Calculated properties

H grain-boundary diffusion in fcc Cu along the Σ5 (310)[001] symmetric tilt boundary by RPBE (remark: the same calculation in r2SCAN missed its lab check) → diffusion barrier of interstitial H along [001] 0.18 eV, diffusion barrier of interstitial H along [1-30] 0.21 eV
H transport along the coincidence interface of Mo(110) with Ti(0001), 15:14 coincidence cell, rotation angle 0.4°, Ti strained by 1.4% and -0.6% by r2SCAN (remark: this method missed its lab check; an idealized interface; the defect probably lies lower away from the interface; a lower structure of the clean boundary exists) → diffusion barrier of interstitial H along [-111] 0.45 eV, diffusion barrier of interstitial H along [1-12] 0.34 eV
diffusion of H in bulk bcc Nb by PBEsol (remark: the same calculation in r2SCAN missed its lab check) → interstitial H hop barrier 0.15 eV